PBE predicts that LuNiFeO4 (R3m) (+3.6% biaxial strain in (0001), no Poisson relaxation) has a calculated band-gap energy of 0.00 eV.
PBEsol gives CoPt2NiAl4 (I4mm) (+2% biaxial strain in (001), no Poisson relaxation) a calculated band-gap energy of 0.00 eV.
rSCAN predicts that TiMoN2 (P-6m2) has a calculated band-gap energy of 0.00 eV.
PBEsol gives Mo3CrN4 (C2/m) (at a pressure of 10 GPa) a calculated band-gap energy of 0.00 eV.
mBJ predicts that BaPbTi2O6 (Amm2) has a calculated band-gap energy of 2.87 eV.
HSE06@PBE predicts that Zn4TeSe3 (P-43m) has a calculated band-gap energy of 1.83 eV.
HSE06@PBE gives alpha-Ge3N4 (uniaxial [0001] strain of +3.6%, laterally clamped) a calculated band-gap energy of 3.40 eV.
PBE gives AlIn2P2As (I-4m2) a calculated band-gap energy of 0.74 eV.
HSEsol predicts that Li3SrAlTe4 (P-43m) (under biaxial strain of +2% in the (001) plane) has a calculated band-gap energy of 2.00 eV.
optB86b-vdW predicts that Fe2P-type Pt2Ge (ε_[1-100] = +1.5%, uniaxial) has a calculated band-gap energy of 0.00 eV.
PBEsol predicts that ZrSi3O8 (Fmm2) (under biaxial strain of +3% in the (100) plane) has a calculated band-gap energy of 4.51 eV.
HSE06 predicts that tetragonal YOCl (P4/nmm) (+3.38% shear strain between [001] and [100]) has a calculated band-gap energy of 6.54 eV.